Simulation summary

Crystal & Space group & Case & Method & Remark & Result \\
\hline
Ta2NbSbO10 & Pmm2 & - & PBEsol & - & lowest optical phonon at the zone centre (negative if imaginary) 33.72 cm⁻¹ \\
intermetallic Au₂CuSn & Pmm2 & - & PBE & doubtful: it includes the strain energy of another functional's geometry & formation energy 0.0 eV per atom \\
Sr₂HfSnO₆ (strontium hafnium tin oxide) & P4/mbm & - & PBE & - & volume 14 Å³ per atom \\
HfSnGeSiSe₈ & P2 & - & PBEsol & - & formation energy -0.4 eV per atom \\
intermetallic YFe₅ & P6/mmm & biaxially strained by -3% in the (0001) plane, cell otherwise fixed & PBEsol & - & density of states within about 0.2 eV of the Fermi level 0.881 states/eV per atom; spin polarisation near the Fermi level -2.30 %; largest spin moment on one atom 1.855 μB; mean in-plane stress, positive in tension -12.30 GPa \\
sodium bismuth sulfide & R3̄m & -1% equibiaxial strain in (0001) & PET-OMAD-S (machine-learned potential) & - & energy relative to the unstrained cell 1.327 meV/atom; mean in-plane stress, positive in tension -0.910 GPa \\
FeZrF6 & Fm-3m & - & PBEsol & - & calculated band gap 0.0 eV \\
Y2ScAlO6 & P-6m2 & - & PBEsol & - & lowest optical phonon at the zone centre (negative if imaginary) 101.7 cm⁻¹; mean electronic relative permittivity 4.084; long-wavelength refractive index (mean over directions) 2.021; birefringence (extraordinary less ordinary index) -0.018 \\
TaZrSi2 & R-3m & -1% biaxial strain in the (0001) plane & r2SCAN & - & density of states at the Fermi level 0.592 states/eV per atom; mean Fermi velocity 5.050 10⁵ m/s; energy relative to the unstrained cell 1.978 meV/atom; mean in-plane stress, positive in tension -1.675 GPa \\
Sn₃Si₂C₃ & Amm2 & - & PBE & - & formation energy 0.8 eV per atom \\
Al₃BN₄ & Pm & under 2 GPa pressure & PBE & - & calculated band gap 4.2 eV \\
Si₂SSe₃ & C2 & - & PBEsol & - & calculated smallest direct gap 2.418 eV \\